With PBEsol, we obtain for ZrPd2 [I4/mmm] (r2SCAN structure) (remark: the lattice has imaginary phonons at 295 K in one or more functionals) a product ρλ of resistivity and mean free path (constant mean free path, along a) of 9.81 ×10⁻¹⁶ Ω m², a product ρλ of resistivity and mean free path (constant mean free path, along c) of 22.3 ×10⁻¹⁶ Ω m² and a product ρλ of resistivity and mean free path (constant mean free path, from the conductivity's mean over directions) of 12.1 ×10⁻¹⁶ Ω m².